DFT results

Calculations on the (111) surface of diruthenium phosphide in Fm-3m, No. 225 (slab thickness = 15.8 Å) with r2SCAN yield a theoretical band-gap energy of 0.0 eV.

With HSE06@PBE, we obtain for a sheet of HfS3 in P21/m (1 layer) a VBM depth below vacuum of 6.5 eV.

Calculations on NaMoSO in R3m, No. 160 with r²SCAN+rVV10 yield a DOS within ~0.2 eV of EF of 0.374 states/eV per atom and an avg. Fermi velocity vF of 4.720 10⁵ m/s.

With HSEsol, we obtain for the (11-20) surface of delafossite silver indium oxide (slab thickness = 4.9 Å) a VBM depth below vacuum of 5.8 eV.

With MACE-MPA-0+D3(BJ) (machine-learned potential), we obtain for the sodium chromium fluoride NaCrF4 in P2/m, No. 10 a maximum zone-centre vibrational frequency of the computational cell of 556.2 1/cm.

Calculations on the (001) surface of rutile CrO2 in P42/mnm (5.8 Å film) with WC yield a CBM depth below vacuum of 5.5 eV.

Calculations on an I dopant on a Se site (site 2 of 2) in Al4TeSe2S in P3m1, No. 156 (1 in every 8 substituted) with PBE+D3(BJ) yield a substitution energy E_sub of 1.1 eV.

Calculations on the (100) surface of Ga2Te5 in I4/m (11.8 Å film) with LDA yield a VBM depth below vacuum of 5.6 eV.